Simulation summary

When SiH3(NMe2) adsorbed on bare rutile SnO2(110) (coverage 0.78 per nm², intact) is calculated with rev-vdW-DF2//r2SCAN+rVV10 (remark: not checked against measurements; depends on the slab's thickness; at best metastable, as a reacted form is lower in r2SCAN+rVV10), the adsorption energy E_ads (negative = exothermic) is -1.69 eV.
We ran GGA-PBEsol on the band of the umbrella of SiH3 bonded to Si (mixed with the wag of SiH2 bonded to C and Si; one mode per cell) at the reacting site after the step Si2H6(g) → Si2H5* + H* (at the two atoms of one dimer (bare Si and bare C)) on (2×1) reconstruction of clean Si(001) (A_cell = 2.4 nm²) (remark: not checked against measurements; the product may have lower forms; rough, from few k-points) and found that its in-plane infrared intensity Ix + Iy per cell is 23 km/mol.
We ran HSE06 on r2SCAN+rVV10 geometries on lanthanum-doped wurtzite Al0.67Sc0.33N (16.7% of cation sites) (uniform switching path through layered-hexagonal, (0001) film, ε_biax = -2%, one quasirandom Al24Sc16La8N48 cell) (remark: not checked against measurements) and found that its ferroelectric switching barrier is 340.5 meV per formula unit.
When alpha-titanium aluminum carbide 312 is calculated with RPBE (remark: not checked against measurements), the λ is 0.193, the electron–phonon transport coupling parameter λtr for current along a is 0.203, the c-axis transport electron–phonon coupling constant is 0.198 and the ωln (log-averaged phonon frequency) is 35.3 meV.
We ran scalar-relativistic PBE0 on an isolated pair of neutral Mn and Kr atoms (lowest electronic state found, relative to the separate atoms) (remark: not checked against measurements) and found that its interatomic potential at 2 Å is 2.978 eV, its interatomic potential at 2.2 Å is 1.703 eV, its interatomic potential at 2.4 Å is 1.042 eV, its interatomic potential at 2.6 Å is 0.657 eV, its interatomic potential at 2.8 Å is 0.412 eV and its interatomic potential at 3 Å is 0.254 eV.
When the reaction NMe2* → MeN=CH2* + H* (ligand's decomposition on a metal; following HNMe2 → NMe2* + H) on clean rhodium (111) surface (lateral cell area of 0.99 nm²) is calculated with r2SCAN+rVV10 (remark: r2SCAN+rVV10's magnetism here may be an artefact), the activation barrier is 0.46 eV and the Ea,rev is 0.77 eV.
When a Se_O center in monoclinic IGZO (space group P2/m, monoclinic) (Ga and Zn ordered in rows, charge +3, spin 1/2, on the O site with 1 Ga and 3 In at a mean 2.15 Å, about C1 symmetry, nucleus: In with 5 O at 2.08 to 2.25 Å and 1 Se at 2.89 Å, 2.89 Å from the atom with the most spin) is calculated with r2SCAN on HSE06 geometries (remark: this charge is never the stable one), the ¹¹⁵In nuclear quadrupole coupling constant is 198 MHz and the N↑ − N↓ in the atom's Voronoi cell is 0.009 electrons.
When the reaction [C6H5N]H* + MoO2Br2 → [C6H5N]MoO2Br* + HBr at a full inhibitor layer of aniline (bound by aniline + OH* → C6H6N* + H2O; 4.5 per nm²), less one molecule per cell, on a-Al2O3 with an OH site density of 7.2 sites/nm² (slab cell with a surface area of 1.11 nm²) is calculated with rev-vdW-DF2//r2SCAN+rVV10 (remark: not checked against measurements; one patch of a glass that a learned potential made; the slab has a lower form), the ETS relative to the separated reactants is 0.56 eV, the energy barrier with respect to the adsorbed state is 1.05 eV, the E(adsorbed products) − E(separated reactants) is 0.09 eV and the reaction energy from the separated reactants to the separated products is 0.16 eV.